Simulation summary

Li8In3 [R-3m], (01-12)-oriented surface
functional: r²SCAN
work function: 3.1 eV

TaPt2Be [P4/mmm], (001)-oriented surface
functional: r²SCAN
work function: 4.6 eV

TlSc4Se3 [R-3m], (01-18)-oriented surface
functional: r²SCAN
work function: 3.1 eV

Ta3Te4S2 [C2/m], (20-1)-oriented surface
functional: r2SCAN+D4
work function: 5.0 eV

Nb2WB2 [P4/mbm], (301)-oriented surface
functional: r²SCAN
work function: 4.2 eV

Y11Pd4Cd9 [Cmmm], (100)-oriented surface
functional: r²SCAN
work function: 3.1 eV

MgPdAl [Imma], (112)-oriented surface
functional: r²SCAN
work function: 4.2 eV

Hf5C4O [C2/m], (31-2) surface
functional: r²SCAN
work function: 3.0 eV